First-principles data

1. MgAl2Se4 [R-3m], same cell size and shape as MgAl2S4: rev-vdW-DF2 average nearest-neighbor distance ⟨d_NN⟩ 2.338 Å, first-shell ⟨d⟩ at the Se site 2.366 Å